[HSE06 hybrid DFT] AgCd2GaS4 in Pmn21: HSE06 hole complexity factor = 1.4, m_h* in the lightest direction (HSE06) = 0.58 mₑ, HSE06-calculated hole mass m_h along the highest-mass direction = 1.89 mₑ, minimum vertical separation between the two highest valence bands near the VBM (HSE06) = 0.05 eV, assured N_v*K* for holes (HSE06) = 1.4, assured DOS mass m_d* for holes from HSE06 = 1.37 mₑ